Computed values

β-Si₃N₄(0001) surface with 6.0 Cl atoms and 6.0 NH groups per nm², etch step (*N)2(*NH)SiCl + H2O(g) → (*N)2SiCl(OH)···*NH2 (H2O adding across the Si-N back bond (to *NH)), cell area 1.50 nm² by r2SCAN+rVV10 (remark: not checked against measurements; other bonds change too; the product isn't quite the equation's) -> energy of reaction (infinitely separated reactants to product) -0.04 eV
Ga:Hf₀.₂₅Zr₀.₇₅O₂ in the antipolar Pbca phase, 12.5 cation% Ga, with compensating V_O on 3.12% of O sites, zero stress, one Zr₂₁Hf₇Ga₄O₆₂ special quasirandom structure (SQS) by r2SCAN+rVV10 (remark: not checked against measurements) -> pseudocubic lattice parameter, shortest axis 5.030 Å, intermediate axis length of the pseudocubic unit cell 5.062 Å, longest cell edge in the pseudocubic setting 5.187 Å
3-atom Mn cluster on the Pt(111) surface, lowest-lying isomer found, unreacted with the support by RPBE (remark: the same calculation in r2SCAN+rVV10 missed its lab check) -> energy gain per atom on clustering of isolated adatoms (positive if clustering is favorable) -0.06 eV, detachment energy of one atom to an isolated adatom -0.03 eV, average energy per atom needed to remove all atoms of the cluster from the surface to vacuum as free atoms 3.47 eV
amorphous In-Ga oxide (In:Ga = 1:5), O atom (bonded to 1 In and 2 Ga at 1.86 to 2.11 Å), defect-free, quenched sample 6 by r2SCAN (remark: such values missed their lab check; a learned potential made the glass) -> ¹⁷O QCC (C_Q) 5.70 MHz, electric-field-gradient (EFG) asymmetry η 0.52
rutile GeO2 in P42/mnm, Sb on Ge's site next to a vacancy of Ge, charge -3, atom: Sb with 6 O at 1.86 to 2.05 Å, part of the defect by HSE06 ΔSCF on r2SCAN geometries (remark: such values missed their lab check, which had only other elements) -> Sb 3d core-level binding energy shift relative to substitutional Sb on the Ge site in charge state +1 -1.83 eV
aluminium nitride, Ag_Al defect, spin-1/2 defect with charge -1 in a roughly C_3v configuration by PBEsol on HSE06 geometries -> sum of Ag atomic spin populations 0.29 electrons, sum of Al atomic spin populations 0.04 electrons, sum of N atomic spin populations 0.67 electrons
SiH2Cl2 adsorbed on hydroxylated α-Al2O3(0001), with 5.1 terminal OH and 5.1 bridging OH per nm², coverage 0.73 per nm², intact by rev-vdW-DF2//r2SCAN+rVV10 (remark: not checked against measurements; at best metastable, as a reacted form is lower in r2SCAN+rVV10) -> energy of adsorption, negative when adsorption is favorable -0.43 eV
a-InGaZnO₄ (cooling rate 3 K/ps), O atom (bonded to 1 In, 1 Ga and 1 Zn; 2.97 Å from the defect) at an O vacancy holding one H (charge +1; as H on metal; the missing O was bonded to 2 In and 2 Zn; nearest metals Zn at 1.9 Å, In at 2.0 Å, Zn at 2.3 Å, In at 2.4 Å and Ga at 3.4 Å) by HSE06 on r2SCAN geometries (remark: such values missed their lab check; a learned potential made the glass) -> ¹⁷O QCC (C_Q) 4.55 MHz
monoclinic HfO2 in P21/c, Ti on Hf's site next to interstitial N, charge +2, spin 1/2, about C1 symmetry, nucleus: Hf with 7 O at 2.06 to 2.28 Å and 1 N at 2.43 Å, 2.43 Å from the atom with the most spin by HSE06 (remark: the isotropic part lacks core polarization) -> ¹⁷⁷Hf HFC principal value A_ii (lowest in magnitude) -6.77 MHz, intermediate-magnitude principal value of the ¹⁷⁷Hf hyperfine tensor -6.99 MHz, ¹⁷⁷Hf HFC principal value A_ii (greatest in magnitude) -8.65 MHz
4H-carborundum in No. 186, Cl_C–C_Si pair, 4H polytype, charge +2, spin 1/2, on the hexagonal site of Si and the quasi-cubic site of C, about Cs symmetry, nucleus: C with 3 C at 1.56 to 1.57 Å, part of the defect and with the most spin by r2SCAN on HSE06 geometries -> local spin population from Voronoi analysis 0.580 electrons
zinc monoxide, Na_Zn–Al_Zn pair, global-minimum configuration found for each charge state by HSE06 (remark: not checked against measurements) -> lowest eigenvalue of the elastic dipole tensor in charge state 0 (positive for lattice expansion) 0.0 eV, intermediate eigenvalue of the elastic dipole tensor in charge state 0 (positive for lattice expansion) 0.9 eV, elastic dipole tensor, max. principal value (q = 0, > 0 for expansion) 2.3 eV
the aqueous cleavage of the Si-O bond of Si(OH)3-OSi(NH2)3 (a cluster model of silicon oxynitride) by OH⁻, 3 further explicit waters, etchant at 1 mol/L, associative path by PBE0-D3(BJ)/SMD//B3LYP-D4 (remark: this method missed its lab check) -> complexation free energy at 25 °C (reactant complex minus separated reactants) -14.1 kJ mol⁻¹, Gibbs free energy change at 25 °C from the separated reactants to transition state 1 (Si-O bond-forming step) 50.4 kJ mol⁻¹, ΔG(INT) vs. separated reactants (adduct, 25 °C) 17.7 kJ mol⁻¹, ΔG(isolated reactants → transition state 2) for cleavage of the Si–O bond at 25 °C 33.2 kJ mol⁻¹, relative Gibbs energy of the post-reaction complex (25 °C, separated reactants as zero) -11.9 kJ mol⁻¹
W diffusion along the coincidence interface of Mo(001) with TiN(001), 8:9 lattice match, 45° rotation, strains of -0.7% and -0.7% in TiN by r2SCAN (remark: this method missed its lab check; an idealized interface) -> relative stability of substitutional W (energy above the lowest-energy W state there) 0.00 eV, relative energy of the substitutional W–vacancy pair on Mo sites, referenced to the most stable W state there 0.44 eV, W interstitial(cy) energy relative to the W ground-state configuration there 1.85 eV
the aqueous equilibrium [TiO(C6H4O2)(OH)2]²⁻ + C6H6O2 ⇌ [Ti(C6H4O2)2(OH)2]²⁻ + H2O, ligand, in any protonation state: catecholate by PBE0-D3(BJ)/SMD//B3LYP-D4 with no outer waters (remark: not checked against measurements, and ωB97M-V/SMD's mean absolute error on binding constants is 9.3 log units) -> logarithm of the equilibrium constant (log_10 K) at 25 °C 9.8
N₂H₄ adsorbed on the Rh(100) surface by RPBE//rev-vdW-DF2 (remark: the same calculation in rev-vdW-DF2 missed its lab check on binding energies) -> adsorption free energy in the harmonic approximation at 200 °C and 10 Pa 0.54 eV, adsorption free energy in the harmonic approximation at 300 °C and 10 Pa 0.79 eV, adsorption free energy in the harmonic approximation at 400 °C and 10 Pa 1.05 eV
step Mo(N(CH₃)₂)4(NH₃)* -> Mo(N(CH₃)₂)4* + NH₃* on the Mo/N-terminated β-Mo₂N(001) slab by harmonic transition-state theory on optB88-vdW//rev-vdW-DF2 (remark: the same calculation in rev-vdW-DF2 missed its lab check on barriers; the barrier may be far too high, as the path may not begin at the reactant's lowest pose; no saddle, as the path falls straight to the products; further bonds break past the saddle) -> log10 of the forward rate coefficient in s⁻¹ at 200 °C 10.1, log10 of the forward rate coefficient in s⁻¹ at 300 °C 10.7, log10 of the forward rate coefficient in s⁻¹ at 400 °C 11.0